Simulation summary

compound & symmetry & system & functional & remark & result \\
\hline
the reaction SiHF2* → SiHF* + F* on Ir(211) & - & - & rev-vdW-DF2 & not checked against measurements & ΔE$_r$ (each adsorbed species calculated separately) 0.33 eV \\
third transition state in the aqueous cleavage of the Ge-Si bond of Ge(SiH3)(OH)2-SiH3 (a cluster model of SiGe) by F⁻ & - & 4 further explicit waters, etchant at 1 mol/L, associative path; at this point: 2 H transfers & ωB97M-V/SMD//B3LYP-D4 & - & IAO atomic charge at the Ge centre 1.36 e; leaving Si atom charge (IAO) 0.02 e \\
non-crystalline InGaZnO$_4$ & - & O atom (bonded to 2 In, 1 Ga and 1 Zn; 2.67 Å from the defect) at interstitial H (charge -1; as H on metal; nearest metals Zn at 1.6 Å, In at 1.9 Å, Zn at 2.6 Å, Ga at 3.0 Å and In at 3.3 Å) & r2SCAN & not checked against measurements; a learned potential made the glass; usually not the lowest form at this charge; without the cell's charged background, about 0.2 eV higher per unit of positive charge; with the core hole its sign may differ & initial-state O 1s core-level binding energy shift relative to the O average in the defect-free film -0.04 eV; initial-state O 1s core-level binding energy shift relative to the same atom in the defect-free structure -0.37 eV \\
the gas-phase ion-pair formation e⁻ + GaMe2(CH2Ph) → GaMe2⁺ + CH2Ph⁻ + e⁻ & - & - & PBE0-D3(BJ)//ωB97X-D3(BJ) & not checked against measurements & thermochemical threshold at 0 K 7.72 eV \\
a free-standing (001) film of 6 cation layers cut from polar orthorhombic (Pca21) Hf0.5Zr0.5O2 & - & polar axis c, Hf and Zr in alternate planes, 1×2 cell, with 3 × (F⁻ added on the positive face and O replaced by F on the negative face) per 53 Å² cell & one-shot HSE06 on r²SCAN+rVV10 orbitals and geometries & not checked against measurements; includes the effect of the field from its faces' net charge; it may have no barrier to the lower form; rough, as the bare film leaves this phase; only metastable & surface charge-pair formation energy E$_f$ with respect to the clean film (per pair, HF in, H$_2$O out, favorable if negative) -2.197 eV \\
InSb (indium monoantimonide) & F-43m & (111) coherent twin boundary, rotational twin, ε$_{xx}$ = ε$_{yy}$ = +2% (x, y in the twin plane) & HSE06 on r²SCAN geometries & not checked against measurements; the cell has little or no gap & fault energy per unit area 19.0 mJ/m² \\
Si–C bond-breaking reaction between H2O and the organosilicate low-k model compound SiF$_3$-CH$_3$ in the aqueous phase & - & associative route in pure H₂O, 3 explicit waters in addition to the reactants & DLPNO-CCSD(T)/CBS//B3LYP-D4 plus ωB97M-V/SMD solvation & this method missed its lab check; the change with temperature is unreliable & log10(k$_{Eyring}$/s⁻¹) per bond at 80 °C in pure water -13.1; log10(k$_{Eyring}$/s⁻¹) per bond at 160 °C in pure water -9.9 \\
gas-phase dissociative ionization e⁻ + HfCl4(NCMe) → HfCl3(NCMe)⁺ + Cl + 2 e⁻ & - & NCMe: acetonitrile & r²SCAN-D4//ωB97X-D3(BJ) & not checked against measurements & thermochemical threshold at 0 K 10.53 eV \\
an isolated pair of neutral Al and K atoms & - & lowest electronic state found, spin-unrestricted & scalar-relativistic r²SCAN & - & excess of α over β electrons at an interatomic distance of 0.4 Å 2; excess of α over β electrons at an interatomic distance of 0.45 Å 2; excess of α over β electrons at an interatomic distance of 0.9 Å 2; excess of α over β electrons at an interatomic distance of 1 Å 2; excess of α over β electrons at an interatomic distance of 1.1 Å 2; excess of α over β electrons at an interatomic distance of 1.2 Å 2 \\
free pair of neutral potassium and tantalum atoms & - & lowest electronic state found, relative to the separated-atom limit & scalar-relativistic LDA & not checked against measurements & E$_{int}$ at R = 0.7 Å 590.5 eV; E$_{int}$ at R = 0.8 Å 356.3 eV; E$_{int}$ at R = 0.9 Å 219.7 eV \\
NH$_4$⁺-assisted cleavage by F⁻ of the Si–O bond in a SiF$_3$-OSi(OH)$_3$ cluster representing SiO$_2$ in water & - & associative route in 1 M pre-associated etchant with 3 extra explicit solvent waters & ωB97M-V/SMD//B3LYP-D4 & this method missed its lab check & in vacuo electronic energy contribution to the free energy of activation at 25 °C 88.3 kJ/mol; continuum solvation component of the Gibbs free energy barrier at 25 °C -55.7 kJ/mol; ΔZPE‡ at 25 °C -0.5 kJ/mol; thermal enthalpy contribution to ΔG‡ at 25 °C -5.7 kJ/mol; entropic barrier −TΔS‡ at 25 °C 12.9 kJ/mol \\
monoclinic HfO2 & P21/c & interstitial Ag & r²SCAN with HSE06 band edges & a lower state may be missing; less sure for a partly filled d or f shell; the carriers may be the host's own; the host's gap may be too narrow & (+2/+1) double donor level above the valence band 1.61 eV; (+2/+1) double donor level below the conduction band 4.08 eV; (+1/−1) transition level above the valence band 4.65 eV; (+1/−1) transition level below the conduction band 1.04 eV \\
CoSi$_2$ (cobalt disilicide) & Fm-3m & Pt interstitial ($\mathrm{Pt_{i}}$) & PBEsol + defect scattering theory & not checked against measurements & specific residual resistivity (dilute limit) 6.53 μΩ cm per at.% \\
amorphous indium-zinc oxide (1:3 In:Zn) & - & O atom (bonded to 2 In and 2 Zn; 3.53 Å from the defect) at an O vacancy (charge 0; the missing O was bonded to 1 In and 3 Zn; nearest metals In at 1.7 Å, Zn at 1.8 Å, Zn at 1.9 Å, Zn at 2.3 Å and Zn at 3.4 Å) & r2SCAN & such values missed their lab check; a learned potential made the glass & C_Q(¹⁷O) 2.82 MHz; η$_Q$ 0.67 \\
CO$_2$ on F-precovered Rh(111) (11.9 F/nm²) & - & A = 1.01 nm² & RPBE//rev-vdW-DF2 & the same calculation in rev-vdW-DF2 missed its lab check on clean surfaces & adsorption energy E$_{ads}$ (negative = bound) 0.37 eV \\
dissociation of adsorbed CH$_2$C(O)NC into adsorbed CHC(O)NC and H on Ru(10-15) & - & - & rev-vdW-DF2 & this method missed its lab check & barrier height from the adsorbed reactant to the transition state 0.76 eV \\
one potassium atom on an unsupported, defect-free monolayer of 1T-ZrS$_2$ & - & - & HSE06+rVV10 on r²SCAN+rVV10 geometries & the same calculation in r2SCAN+rVV10 missed its lab check; may not be converged & ΔE$_{TS}$ for atom permeation, referenced to the gas-phase atom 3.55 eV \\
Rh4 cluster on freestanding monolayer MoS$_2$ with one in 16 top S atoms missing & - & lowest total energy among the structures sampled, no cluster-surface reaction & rev-vdW-DF2 & the same calculation in r2SCAN+rVV10 missed its lab check; rests on an intact structure that is metastable against reacting with the surface & formation energy per atom relative to the bulk metal 1.62 eV; per-atom atomization energy of the supported cluster, to free atoms and the bare surface 4.49 eV \\
Mo (molybdenum) & Im-3m & Li at a substitutional site (LiMo) & r2SCAN & - & relaxation volume in a 216-site supercell -3.0 Å^3; shortest defect–Mo distance 2.75 Å; net atomic charge of the Li defect atom from Bader analysis 0.83 e \\
AlH$_2$(Me-amd) fragment at the Al/Rh-terminated RhAl (110) surface & - & Me-amd: N,N'-dimethylacetamidinate & optB88-vdW//rev-vdW-DF2 & the same calculation in rev-vdW-DF2 missed its lab check & adsorption energy E$_{ads}$ (negative = bound) -3.26 eV; formation energy taking Al(s), CH$_4$(g), NH$_3$(g) and H$_2$(g) as the reference states 0.58 eV \\
hydroxylated wurtzite ZnO(0001), with 5.6 bridging OH per nm², after adsorbing 5.5 HF per nm² & - & removal of one surface atom as H2O(g), 1.08 nm² cell & HSE06//r²SCAN+rVV10 & not checked against measurements; a rebuilt layer, which a real surface needn't reach; an upper bound; the polar slab has an unscreened field & E$_{removal}$ (easiest site found, any ligands from the surface) 1.18 eV \\
B4 Al$_{0.75}$Sc$_{0.25}$N with 4.17% As occupancy of the anion site & - & fully relaxed Al$_{36}$Sc$_{12}$N$_{46}$As$_2$ supercell, one special quasi-random structure & PBEsol & - & open-circuit LA velocity along c, v$_L$^D 9.00 km s⁻¹ \\
β-Si$_3$N$_4$(0001) with NH$_2$ and NH coverages of 6.0 and 6.0 nm⁻² & - & band of the symmetric N-H stretch of NH2 bonded to Hf and Si (one mode per cell) at the reacting site after the step N-H* + Hf(NEtMe)4 → N-Hf(NEtMe)3* + HNEtMe, simulation cell of 1.5 nm² & PBEsol & the product may have lower forms & average length of the stretching bonds 1.028 Å \\
dissociative attachment process e + MoF$_5$Cl → F⁻ + MoF$_4$Cl in the gas phase & - & - & r²SCAN-D4//ωB97X-D3(BJ) & not checked against measurements & thermochemical threshold at 0 K 0.58 eV \\
a Si dangling bond (backed by two N and one O) near the interface of SiO2 on Si3N4 & - & 0.7 Å into the amorphous Si3N4 from interface 2, Fermi level at the VBM of amorphous Si3N4, against H2 molecules & HISS & one site in one model; its depth differs with its charge; not checked against measurements & defect formation energy from the H-passivated site, charge state +1 -0.55 eV \\
gas-phase dissociative ionization e⁻ + AsCl2(NEtMe) → AsCl2 + NEtMe⁺ (rearranged) + 2 e⁻ & - & - & r²SCAN-D4//ωB97X-D3(BJ) & not checked against measurements & thermochemical threshold at 0 K 7.68 eV \\
ferroelectric Pca2_1 HfO$_2$(001) film sandwiched between Hf(0001) electrodes under short-circuit conditions & - & 8 cation planes thick, hcp Hf strained to fit the film, abrupt single-domain model, polarization counted from cubic fluorite, at the interface that the polarization points away from & r²SCAN+rVV10 & not checked against measurements; the electrode is strained by up to 5.6% & N$_{contacts}$/A for O(film)–Hf(electrode) 22.9 per nm²; shortest O(film)–Hf(electrode) distance 2.15 Å; average length of interfacial contacts between O atoms of the film and Hf atoms of the electrode 2.25 Å; area density of Hf···Hf contacts spanning the film–electrode interface 28.0 per nm²; minimum Hf–Hf contact distance across the film/electrode interface 3.10 Å; Hf–Hf distance averaged over contacts spanning the film–electrode interface 3.56 Å \\
dissociative attachment process e + SiHCl$_2$I → H⁻ + SiCl$_2$I in the gas phase & - & - & CCSD(T)//ωB97X-D3(BJ) & not checked against measurements & thermochemical threshold at 0 K 3.07 eV \\
C2H4 adsorbed on Cu(111) & - & - & rev-vdW-DF2 & - & vibrational zero-point energy change accompanying adsorption 0.04 eV; Bader charge on the adsorbate (net) -0.02 e; work function shift on adsorption at 1 adsorbate per 0.9 nm² -0.61 eV; top harmonic vibrational frequency of the adsorbed species 3126 cm^-1 \\
beta-gallium sesquioxide & C2/m & complex of a F-for-O substitution and a Li-for-Ga substitution (FO–LiGa), minimum-energy configuration at every charge state & DD-r²SCAN & the supercell may bias an open shell's anisotropy; not checked against measurements & lowest principal elastic dipole moment at charge 0 (positive sign: defect expands the lattice) -0.2 eV; P$_2$ (q = 0), elastic dipole tensor eigenvalue with P$_1$ ≤ P$_2$ ≤ P$_3$ (positive for expansion) 1.2 eV; highest principal component of the elastic dipole tensor, P$_{max}$ (charge state 0, positive for expansion of the host) 3.2 eV \\
gaseous InMe2(PH3) & - & name: dimethyl(phosphine)indium & ωB97X-D3(BJ) & - & In–C interatomic distance (central atom to ligand) 2.183 Å; In–P interatomic distance 2.783 Å; θ_C-In-C 120 degrees; C–In–P valence angle 96 degrees \\
C15 ScAl$_2$ & - & r2SCAN-relaxed structure & HSE06 & - & ρλ at constant λ 14.0 ×10⁻¹⁶ Ω m² \\